Simulation summary

In4Sc2Ca (I4/mmm) / DFT (r2SCAN) / bulk modulus B 59 GPa